Calculations on Pb2Zr5B8 (R-3m) with r2SCAN yield a formation energy from the elements of -0.85 eV per atom.
Calculations on Sn3Mo4Zr8CaB20 (R-3m) with r2SCAN yield a formation energy from the elements of -0.81 eV per atom.
With r2SCAN, we obtain for Ti5CuTe10 (Cm) a formation energy from the elements of -0.74 eV per atom.
Calculations on Sn6Zr5Se16 (Cm) with rev-vdW-DF2 yield a formation energy from the elements of -0.94 eV per atom.
With r2SCAN, we obtain for Sc2Te2S (R-3m) a formation energy from the elements of -1.59 eV per atom.
Calculations on SrV4O8 (C2/m) with r²SCAN+U yield a formation energy from the elements of -2.61 eV per atom.
Calculations on AlCo2C (P4/mmm) with r2SCAN yield a formation energy from the elements of 0.13 eV per atom.
With r²SCAN+rVV10, we obtain for ScHf2Ge4VSe12 (Pm) a formation energy from the elements of -0.90 eV per atom.
Calculations on Na6VO8 (P21/m) with r2SCAN yield a formation energy from the elements of -1.70 eV per atom.
With HSE06, we obtain for HfPb2O4 (P42/mbc) a formation energy from the elements of -2.15 eV per atom.
With r²SCAN+U+rVV10, we obtain for Ni4Li2O5 (P-3m1) a formation energy from the elements of -1.43 eV per atom.
With r²SCANh, we obtain for WTa2Ga9Ca8RbSi6O42 (C2) a formation energy from the elements of -2.84 eV per atom.
Calculations on Li2B3C3 (P63/mcm) with PBEsol yield a formation energy from the elements of -0.17 eV per atom.
With HSEsol, we obtain for Mg31BAsSe31 (R3m) a formation energy from the elements of -1.32 eV per atom.
With r2SCAN, we obtain for HgAg2GeS4 (Pc) a formation energy from the elements of -0.30 eV per atom.
Experimentally, PtO2 (phase not stated) has a formation enthalpy of -134 kJ/mol (298 K). Calculations on CdI2-type platinic oxide with r2SCAN yield a formation energy from the elements of -0.57 eV per atom.